DFT-PBEsol predicts that GaAl3Zn2Se4S4 in No. 16 has a theoretical density of 3.964 g/cm³, an average nearest-neighbour interatomic distance of 2.343 Å, a unit-cell parameter a of 5.279 Å, a cell parameter along the b axis of 5.298 Å, a c-axis length of 10.87 Å and an average distance between Ga and its 4 nearest neighbours of 2.413 Å.
HSE06+D3(BJ) predicts that a neutral S-on-Sn antisite (site 3 of 3) in Sn3GeSSe7 in P3m1 (48-atom cell, from the pure elements) (remark: doubtful: it includes the strain energy of another functional's geometry) has a formation energy E_f of 2.9 eV.
PET-OMat-S (machine-learned potential) predicts that palladium incorporated on the silicon sublattice in NiCoSi in No. 62 (1 out of 8) has a substitution energy of 2.7 eV.
BEEF-vdW gives the (110) surface of MoNi2Zn in P4/mmm (7.4 Å film) a density of states within about 0.2 eV of the Fermi energy of 0.717 states/eV per atom.
DFT (LDA) predicts that CaBa5 in No. 189 has a ΔE_f of 0.0 eV/atom.
DFT-r2SCAN predicts that the (001) surface of Ti3MoC3 in Cmcm (10.7 Å film) has a density of states within about 0.2 eV of the Fermi energy of 0.304 states/eV per atom.
HLE17 predicts that TaNb3Ti2C6 in C2/m has a calculated band gap of 0.0 eV.
DFT-r2SCAN gives SnZn2Y4SiN8 in No. 8 a hole effective mass (harmonic mean over directions) of 2.133 m_e.
HSE06+D3(BJ) gives a sheet of AsP3 in No. 6 (4 layers thick) (remark: doubtful: the cells may differ in a second way, such as a distortion that only some of them made, so their differences needn't come from the stated change) a calculated band gap of 0.0 eV.
DFT-r2SCAN gives a neutral Zn vacancy (site 3 of 3) in Ba2Au3Zn4Sn in P-4m2 (30-atom cell) a density of states within about 0.4 eV of the Fermi energy of 0.484 states/eV per atom.
vdW-DF gives a Co4WTi5(1 0 1) slab in No. 123 (t_film = 11.8 Å) a density of states within about 0.2 eV of the Fermi energy of 1.256 states/eV per atom.
AM05 predicts that a Cu3NiPt(1 1 0) slab in No. 44 (t_film = 6.3 Å) has a density of states within about 0.2 eV of the Fermi energy of 0.937 states/eV per atom.